Task: estimate the HSE result for shandite-type Pd3Tl2S2.
Answer: D(E) averaged from about 0.4 eV below to about 0.4 eV above E_F 0.389 states/eV per atom

Task: estimate the GGA-PBEsol result for a (100) slab of titanium(II) telluride [Pnma, No. 62] (10.1 Å thin film).
Answer: theoretical bandgap energy 0.00 eV

Task: estimate the r2SCAN+D3(BJ) result for a sheet of HfZrS2Te2 [C2/m, No. 12] (thickness of 3 layers).
Answer: energy of cleavage 0.33 J m⁻²

Q: What does AK13 give for Rh at the Mg position (Rh_Mg) in akimotoite (magnesium metasilicate) (1 out of 14)?
A: The theoretical largest gap near E_F is 3.009 eV and the theoretical energy gap between occupied and unoccupied states is 0.000 eV.
When undoped MgSiO3 (enstatite, Pbca) is measured, the band gap is 8.8 eV (300 K, normal-incidence specular reflectance).

Q: What does HISS give for Ag6InGa8 [R-3] (remark: doubtful)?
A: The D(E) averaged from about 0.4 eV below to about 0.4 eV above E_F is 0.225 states/eV per atom.

Q: What does DFT-LDA give for Sc2Pd2Sn [R-3m, No. 166]?
A: The theoretical bandgap energy is 0.00 eV.

Task: estimate the BEEF-vdW result for a (10-10) slab of La3IrPd2Sn3 [P-62m, No. 189] (13.1 Å thin film).
Answer: D(E) averaged from about 0.2 eV below to about 0.2 eV above E_F 0.522 states/eV per atom

Q: What does GGA-PBEsol give for Ga at the Sn position (Ga_Sn) in CaSnF6 [Fm-3m, No. 225] (1 out of 4)?
A: The substitution energy is 3.14 eV.

Q: What does r2SCAN+SOC give for TaTi2WMo2 [P4/mmm, No. 123]?
A: The mean atomic volume is 16.1 A^3/atom.

Q: What does r²SCAN give for BaOsCoO6 [P312, No. 149]?
A: The heat of formation is -1.70 eV/atom.

Q: What does GGA-PBEsol give for a (010) slab of monoclinic scandium oxide fluoride [P21/c, No. 14] (5.1 Å thin film)?
A: The valence band maximum below the vacuum level is 3.82 eV.

Q: What does HSE give for a (11-20) slab of BaSrPtZn [R3m, No. 160] (6.7 Å thin film)?
A: The work function Φ is 2.69 eV.

Q: What does r²SCAN give for In at the Au position (In_Au) in Mg3Au [P63cm, No. 185] (1 out of 6)?
A: The unit cell dimension a is 8.143 angstrom, the unit cell dimension c is 8.515 angstrom, the average distance from the impurity site to the 11 nearest atoms is 3.022 angstrom and the lattice volume change on a per-atom basis is 2.411 %.

Q: What does r2SCAN+SOC give for Sn at the Al position (Sn_Al) (6-fold site) in Y3Ag2Al7 [C2/m, No. 12] (1 out of 21) (remark: doubtful: it includes the strain energy of another functional's geometry)?
A: The substitution energy is 0.44 eV.

Task: estimate the PET-OMAD-S (machine-learned potential) result for In5AlAs2P2Sb2 [Pm, No. 6].
Answer: Hill-averaged shear modulus G_H 24.26 GPa, modulus of elasticity (Hill average) 63.11 GPa, maximum phonon frequency at Γ (simulation cell) 346.0 cm^-1, enthalpy of mixing ΔH_mix from the Pm end members In5AlP4Sb2 and In5AlAs4Sb2 1.888 meV per atom, ν_H 0.300 and Vickers hardness predicted by an empirical model 3.664 GPa

Q: What does PBEsol+D3 give for a (010) slab of In5P2As2Sb [Cm, No. 8] (6.5 Å thin film) (remark: doubtful: it includes the strain energy of another functional's geometry)?
A: The surface energy is 0.76 J m⁻².